Calculated properties

| Compound | Method | Remark | Result |
|---|---|---|---|
| NaNbO3/CaHfO3 on SrTiO3(001) | a dielectric-dependent hybrid with spin–orbit coupling | - | band offset VBM(NaNbO3) − VBM(CaHfO3) 0.204 eV; calculated band gap Eg of NaNbO3 3.481 eV; calculated band gap Eg of CaHfO3 6.712 eV |
| Pm-3m CoGa(110) on P-3m1 Sm2O2Se(01-11) | r²SCAN+rVV10 with HSE06 band edges | this method failed a lab check: a barrier's change between two metals on one substrate; 4f levels left out | n-type Schottky barrier 1.41 eV; p-type Schottky barrier 1.57 eV |
| I4/mmm WSi2(001) on Cccm SrGa2Te4(010) | r²SCAN+rVV10 with HSE06 band edges | this method failed a lab check: a barrier's change between two metals on one substrate | n-type Schottky barrier 0.12 eV; p-type Schottky barrier 0.72 eV |
| C2/c LaNbO4(22-1) on I41/a SrMoO4(112) | r²SCAN+rVV10 with HSE06 band edges | - | band offset VBM(LaNbO4) − VBM(SrMoO4) 0.69 eV; band offset CBM(LaNbO4) − CBM(SrMoO4) 0.77 eV |
| amorphous Ti0.7Sc0.3O1.85 on GaN | r²SCAN with hybrid band edges | a learned potential made the glass | band offset VBM(GaN) − VBM(Ti0.7Sc0.3O1.85) 0.907 eV |
| Ga2AsSb(110) contacted by La | r²SCAN with HSE06 band edges | this method failed a lab check: a barrier's change between two contacts on one III–V crystal; this method failed a lab check: a barrier's change between two nitrides or other such compounds on Si or Ge | n-type Schottky barrier 0.17 eV; p-type Schottky barrier 0.24 eV |
| Ca0.8Si0.2O1.2/GaN gate stack | dielectric-dependent PBE0 | a learned potential made the glass | calculated band gap of the dielectric 5.915 eV |
| V(110)–MgTiO3(10−14) interface | r²SCAN+rVV10 with HSE06 band edges | - | n-type Schottky barrier 0.88 eV |